We ran harmonic transition-state theory on r²SCAN+rVV10//rev-vdW-DF2 on splitting of Mo(CH₂CHCHCH₂)₃* into Mo(CH₂CHCHCH₂)₂* and CH₂CHCHCH₂* on the (110) face of molybdenum with preadsorbed oxygen at 11.4 × 10¹⁴ cm⁻² (surface cell area 1.75 nm²) (remark: the same calculation in rev-vdW-DF2 missed its lab check on clean surfaces' barriers; the layer has a lower arrangement that the search missed; the barrier may be far too high, as the path may not begin at the reactant's lowest pose; the layer rearranges into a higher form than its reference, and a lower one may exist; any barrier to entering the layer is left out; only an estimate, as no saddle converged; may be too fast, as any rise to the separated fragments isn't counted) and found that its log10 of the reaction probability per collision from the gas (300 °C, if the layer doesn't block it) is -0.2.
When the Al(C₂H₅)₃ + Ti(CH₃)Cl₃ → Al(C₂H₅)₃Cl + Ti(CH₃)Cl₂ reaction with all species adsorbed on Al-terminated Al₃Ti(110) is calculated with harmonic transition-state theory on rev-vdW-DF2 (remark: this method missed its lab check on barriers; the path's real top is probably higher; only an estimate, as no saddle converged; a reactant or product has no intact minimum), the log10 of the backward rate constant in s⁻¹ (300 °C, per site at unit coverages) is 6.4.
We ran r²SCAN+rVV10 on the reaction Si-C + CH3OH → Si-OCH3 + H-C of one molecule with one Si-C bond in Si₃₂C₁₆O₄₈H₃₂ supercell representing OSG (SiCOH) with one CH₂ bridge per three oxygen bridges (at the saddle point for cleavage of one 1.86 Å bond selected for a low-lying TS, attacked Si coordinated to 3 O and 1 C, departing C to 2 H and 2 Si at 108°, 111° and 114° relative to that bond) (remark: the glass is a bond-switching model) and found that its Bader charge of the attacked Si is 3.18 e, its Bader charge of the leaving C is -1.28 e, its Bader charge of the molecule's O is -1.30 e and its Bader charge of the transferred H is 0.47 e.
When Ag at the Mo/SiO₂ coincidence phase boundary, (110) plane of Mo against the O-terminated (0001) plane of α-quartz SiO₂ (ground-state interstitial site, one solute per 1.19 nm² of interface, 17:6 surface-cell match, rotation angle 4.7°, SiO₂ under -0.9% and -4.3% in-plane strain) is calculated with DFT-r2SCAN (remark: not checked against measurements; an idealized interface, with no sites tried inside the SiO2; the partner has distorted), the segregation energy from a substitutional site in bulk Mo (negative if bound) is -1.82 eV.
When a Zn atom (bonded to 4 O at 1.93 to 2.09 Å) (the lower in coupling of 2 such) in amorphous oxide of In and Zn in the atomic ratio 1:2 (defect-free, melt-quenched sample 4) is calculated with LAK on r²SCAN geometries (remark: such values missed their lab check; a learned potential made the glass; the sign means little, as η is near 1), the quadrupole coupling C_Q of ⁶⁷Zn is -22.1 MHz.
We ran harmonic transition-state theory on rev-vdW-DF2 on the reaction Si2H6* → 2 SiH3* on Ni/Si-terminated NiSi(111) precovered with 1.9 Me-amd per nm² (1.54 nm² cell, Me-amd: N,N'-dimethylacetamidinate) (remark: this method missed its lab check on clean surfaces' barriers; an adsorbed state may be short-lived; the search may have missed a lower arrangement of the layer; the barrier may be far too high, as the top wasn't joined to the reactant; getting through the layer probably has a higher barrier; no saddle, as the path falls straight to the products) and found that its log10 of the forward rate constant in s⁻¹ (200 °C) is 6.6, its log10 of the forward rate constant in s⁻¹ (300 °C) is 7.2 and its log10 of the forward rate constant in s⁻¹ (400 °C) is 7.6.
We ran DFT-PBEsol on Cu lattice sites left vacant at random in Al₃Cu₂ (space group P3̄m1) (6.0 defects per 100 lattice sites, i.e. 15% of the Cu sublattice) and found that its typical distance from Cu to the nearest Cu is 2.74 Å, its typical distance from Cu to the nearest Al is 2.45 Å and its typical distance from Al to the nearest Al is 2.75 Å.
When the band of the C-H stretch of CH bonded to two C (2 modes per cell) at the reacting site after the step aniline → NHPh* + H* (aniline dissociates at a bond to H) on pristine Co(0001) slab (cell area 0.8 nm²) is calculated with rev-vdW-DF2 (remark: the product may have lower forms), the mean length of the stretching bonds is 1.101 Å.
We ran r²SCAN+rVV10 on the band of the O-H stretch of hydrogen-bonded OH bonded to two Zn (one mode per cell) at the reacting site before the step O-H* + O-WF5* → (O)2WF4* + HF (earlier: WF6 binds at O-H and loses F as HF) on amorphous InGaZnO₄ with a surface OH density of 6.9 nm⁻² (cell area 1.2 nm²) (remark: such values missed their lab check in r2SCAN+rVV10; one small patch, and a learned potential made the glass; rough for a hydrogen-bonded group) and found that its anharmonic wavenumber (Morse estimate) is 3499 cm-1.
We ran DFT-r2SCAN on a Zn atom (bonded to 4 O; 3.24 Å from the defect) at an O vacancy holding one H (charge +1; as H on metal; the missing O was bonded to 3 Ga; nearest metals Ga at 1.9 Å, Ga at 2.4 Å, Ga at 2.8 Å, Zn at 2.9 Å and Zn at 3.4 Å) in amorphous oxide of Ga and Zn in the atomic ratio 1:1 (remark: such values missed their lab check; a learned potential made the glass) and found that its quadrupole coupling C_Q of ⁶⁷Zn is 29.1 MHz and its field-gradient asymmetry η is 0.27.
When B on In's site next to interstitial H in zinc-blende InP (space group F-43m) (charge 0, spin 1/2, about C3v symmetry, nucleus: P with 1 H at 1.94 Å and 3 In at 2.54 Å, with the most spin) is calculated with PBEsol on HSE06 geometries (remark: this charge is never the stable one; the isotropic part lacks core polarization; in a test radical the isotropic part was over 25% off the all-electron value), the isotropic ³¹P hyperfine coupling a is 390 MHz and the axial ³¹P hyperfine coupling b (A∥ = a + 2b) is 166 MHz.
We ran LAK on r²SCAN geometries on an O atom (bonded to 1 In, 2 Ga and 1 Zn; 3.19 Å from the defect) at an O vacancy with one H 3.9 Å away (charge -1; as H on metal; the missing O was bonded to 1 In, 2 Ga and 1 Zn; the metals nearest to the vacant site are Ga at 1.8 Å, In at 2.0 Å, In at 2.2 Å, Zn at 2.5 Å and In at 3.2 Å) in amorphous In-Ga-Zn-O (In:Ga:Zn = 1:2:1) (remark: such values missed their lab check; a learned potential made the glass; the structure isn't a minimum in HSE06; metals trap two of the electrons, and in HSE06 such forms are almost never as stable as charge +1) and found that its quadrupole coupling C_Q of ¹⁷O is 1.91 MHz.
We ran PBEsol on r²SCAN geometries on Na migration by the vacancy mechanism in IrAl (space group Pm-3m) (on Al's site, paired with a vacancy of Al) (remark: not checked against measurements; an upper bound; activation energies built on it missed their lab check) and found that its migration barrier (in all three dimensions) is 2.44 eV and its top of the highest hop in which the guest moves (above the lowest guest-vacancy pair) is 2.34 eV.
We ran DFT-r2SCAN on a Zn atom (bonded to 4 O; 2.97 Å from the defect) at interstitial H (charge -1; as a hydroxyl; nearest metals Zn at 2.4 Å, Zn at 2.4 Å, Zn at 2.7 Å, Zn at 2.8 Å and Zn at 2.9 Å) in amorphous oxide of In and Zn in the atomic ratio 1:3 (remark: not checked against measurements; a learned potential made the glass; it may ionize in a larger cell; metals trap two of the electrons, and in HSE06 such forms are almost never as stable as charge +1; includes a lasting rearrangement of the glass; without the cell's charged background, about 0.2 eV higher per unit of positive charge; with the core hole its sign may differ) and found that its initial-state Zn 1s binding-energy shift (relative to its element's mean in the defect-free film) is -0.10 eV and its initial-state Zn 1s binding-energy shift (relative to the same atom without the defect) is 0.05 eV.
We ran transition-state theory on ωB97M(2)//PBE0-D3(BJ) on the gas-phase reaction SiH2(NEt2)2 + HF → SiH2F(NEt2) + HNEt2 (remark: not checked against measurements; the reactants first form a complex; the barrier from the reactants' complex may be much higher) and found that its log10 of the rate per molecule in s⁻¹ under 100 Pa of the co-reactant (200 °C) is 1.4, its log10 of the rate per molecule in s⁻¹ under 100 Pa of the co-reactant (300 °C) is 1.5 and its log10 of the rate per molecule in s⁻¹ under 100 Pa of the co-reactant (400 °C) is 1.5.
We ran DD-r²SCAN on a C substitutional on O (C_O) in ordered Hf₀.₅Zr₀.₅O₂ (space group Pc) (2Hf+2Zr-coordinated O site (mean 2.19 Å), net spin polarization 1 μB in the +5 charge state and 0 μB in the +4 charge state) (remark: it has rearranged away from the named sites; one charge is never the lowest (negative U); an unsure charge correction; a lower structure may be missing; such values missed their lab check) and found that its emission width at 0 K (electron capture at charge +5) is 0.65 eV.
We ran PBEsol on rescaled r²SCAN geometries on a free-standing [0001] NW (diameter 0.46 nm) of Re (rhenium) (space group P6₃/mmc) (5 atoms per period) (remark: this method missed its lab check on elements' work functions; the relaxation wasn't fully converged) and found that its work function is 4.29 eV.
We ran rev-vdW-DF2//r²SCAN+rVV10 on the reaction Sn* + 4 CH3SH(g) → Sn vacancy holding 4 H + Sn(SCH3)4(g) at a top Sn atom (originally bonded to 5 O) on adsorbate-free rutile-type SnO₂(110) (1.29 nm² surface cell) (remark: r2SCAN+rVV10 missed its lab check on which materials etch; sensitive to the slab's thickness) and found that its overall reaction energy per atom removed is -2.16 eV.
When the reaction Ni(iPr-amd)2* → Ni(iPr-amd)* + iPr-amd* on Al-terminated Ni2Al3(10-11) (iPr-amd: N,N'-diisopropylacetamidinate) is calculated with RPBE//rev-vdW-DF2 (remark: this method puts whole depositions too far uphill), the reaction energy (each species adsorbed separately) is -1.87 eV.
We ran DFT-r2SCAN on a Zn atom (bonded to 3 O; to 4 O without the defect; 1.71 Å from the defect) at an O vacancy with one H 2.7 Å away (charge -1; as H on metal; the missing O was bonded to 4 Zn; the metals nearest to the vacant site are Zn at 1.6 Å, Zn at 1.7 Å, Zn at 1.7 Å, Zn at 2.8 Å and Zn at 3.1 Å) in amorphous oxide of In and Zn in the atomic ratio 1:5 (remark: not checked against measurements; a learned potential made the glass; metals trap two of the electrons, and in HSE06 such forms are almost never as stable as charge +1; without the cell's charged background, about 0.2 eV higher per unit of positive charge; with the core hole its sign may differ) and found that its initial-state Zn 1s binding-energy shift (relative to its element's mean in the defect-free film) is 0.89 eV and its initial-state Zn 1s binding-energy shift (relative to the same atom without the defect) is 0.77 eV.
We ran r²SCAN-D4//ωB97X-D3(BJ) on the gas-phase ligand-exchange reaction CuCl + GeH₄ → CuH + GeH₃Cl (remark: not checked against measurements; the saddle lies below the separated products) and found that its activation enthalpy at 298 K (from separated reactants, singlet path) is -36.7 kJ/mol.
When the Ni interstitial (Niᵢ) in sinoite (disilicon dinitride oxide) (at the energy minimum of the migration path) is calculated with DD-r²SCAN (remark: a rival form or path lies close; not checked against measurements), the lowest principal value of the elastic dipole (positive if it expands the crystal) (charge 0) is -2.2 eV, the middle principal value of the elastic dipole (positive if it expands the crystal) (charge 0) is 0.1 eV and the highest principal value of the elastic dipole (positive if it expands the crystal) (charge 0) is 1.3 eV.
We ran harmonic transition-state theory on r²SCAN+rVV10//rev-vdW-DF2 on the reaction Rh(EtCp)(cod)* + H* → Rh(cod)* + EtCpH* on Rh(111) precovered with 10.2 H per nm² (1.57 nm² cell, EtCpH: 1-ethylcyclopentadiene, cod: 1,5-cyclooctadiene) (remark: the same calculation in rev-vdW-DF2 missed its lab check on clean surfaces' barriers; the barrier may be too high, as the path starts above the reactants' lowest state; the path may rise further; a lower path may have been missed; only an estimate, as no saddle converged; the slab's lower magnetic state isn't used; may be too fast, as any rise to the separated fragments isn't counted) and found that its log10 of the forward rate constant in s⁻¹ (200 °C, per site at unit coverages) is 1.0, its log10 of the forward rate constant in s⁻¹ (300 °C, per site at unit coverages) is 3.0 and its log10 of the forward rate constant in s⁻¹ (400 °C, per site at unit coverages) is 4.5.
We ran PBEsol on HSE06 geometries on the Mg–Zn complex (Mg_Al–Zn_Al) in wurtzite aluminium nitride (charge -1, spin 1/2, about Cs symmetry, nucleus: Mg with 4 N at 2.00 to 2.07 Å, part of the defect, 2.05 Å from the atom with the most spin) (remark: the isotropic part lacks core polarization) and found that its isotropic ²⁵Mg hyperfine coupling a is 2.75 MHz and its axial ²⁵Mg hyperfine coupling b (A∥ = a + 2b) is -0.74 MHz.
When HfO₂ (polar orthorhombic Pca2₁) doped with Sc on 12.5% of the cation sublattice and charge-balanced by vacancies on 3.12% of O sites (film orientation (111), biaxial strain +2%, one Hf₂₈Sc₄O₆₂ SQS, switching path: uniform, via tetragonal) is calculated with r²SCAN+rVV10 (remark: this method missed its lab check; the tetragonal structure is distorted; real films switch at far lower fields), the intrinsic coercive field from the path's steepest slope (forward) is 14.4 MV/cm and the intrinsic coercive field from the path's steepest slope (backward) is 20.4 MV/cm.
We ran r²SCAN with HSE06 band edges on a Cr substitutional on Al (Cr_Al) in ordered Ga₀.₂₅Al₀.₇₅P (space group P4̄3m) (atomically ordered alloy) (remark: a charge may not be stable; this method missed its lab check) and found that its lowest stable charge is -2 e.
When the aqueous conversion of [Sr(C5H7O2)(OH)(H2O)5] (distorted dodecahedral, singlet, ligand bound by 2 carbonyl O) to [Sr(C5H7O2)(OH)(H2O)4] (capped trigonal prismatic, singlet, ligand bound by 2 carbonyl O) (balanced by liquid water; ligand, in any protonation state: acetylacetonate) is calculated with r²SCAN-D4/SMD//B3LYP-D4 with no outer waters (remark: not checked against measurements), the standard Gibbs energy change at 25 °C is -0.2 kJ/mol.
We ran RPBE//r²SCAN+rVV10 on the etch step (*Ge)2(*SiF)GeF → (*Ge)2GeF2 + *Si (F moving from its neighbour; once the site has reacted with 1 F2) on bare Si₀.₅Ge₀.₅(100) with buckled dimers (p(2×2)) (1.22 nm² surface cell) (remark: r2SCAN+rVV10 missed its lab check on barriers; one random arrangement of the alloy) and found that its activation barrier is 2.33 eV and its reverse barrier is 0.06 eV.
We ran DFT-HSE06 on the B–Ge complex (B_C–Ge_Si) in 4H-carborundum (4H polytype, charge +1, spin 1, on the hexagonal site of Si and the quasi-cubic site of C, about C1 symmetry, nucleus: B with 3 Si at 1.93 to 2.00 Å and 1 Ge at 2.04 Å, part of the defect and with the most spin) (remark: the ground state is unsure) and found that its quadrupole coupling eQVzz/h of ¹¹B is -2.04 MHz, its field-gradient asymmetry η is 0.36, its net spin on the atom (in its Voronoi cell) is 0.556 electrons, its net s spin on the atom (in its PAW sphere) is 0.017 electrons and its net p spin on the atom (in its PAW sphere) is 0.323 electrons.
We ran DD-PBE0 on HSE06 geometries on the Hf–Si complex (Hf_Al–Si_Al) in theta-aluminum(III) oxide (charge -1, spin 1/2, on the Al site with 4 O at a mean 1.77 Å and the Al site with 6 O at a mean 1.93 Å, about Cs symmetry, nucleus: Si with 4 O at 1.68 to 2.11 Å, part of the defect, 2.63 Å from the atom with the most spin) (remark: the isotropic part lacks core polarization) and found that its isotropic ²⁹Si hyperfine coupling a is -13.8 MHz and its axial ²⁹Si hyperfine coupling b (A∥ = a + 2b) is -0.98 MHz.
When Sb on Si's site near the interface of SiO2 on Si0.75Ge0.25(001) strained to Si (1.7 Å into the amorphous SiO2 from interface 1, at a site bonded to 4 O, Fermi level at the VBM of Si0.75Ge0.25, against rhombohedral Sb and Si) is calculated with DFT-r2SCAN (remark: one site in one model; not checked against measurements), the formation energy (charge -1) is 5.39 eV.
We ran DFT-HSE06 on an adjacent Nb-on-Mo and P-on-S substitution pair in suspended monolayer 2H-MoS₂ (remark: depends on the cell's size; such values missed their lab check) and found that its transition level above valence band (+1/0) is -0.16 eV, its transition level below conduction band (+1/0) is 2.38 eV and its transition level relative to the vacuum level (+1/0) is -6.53 eV.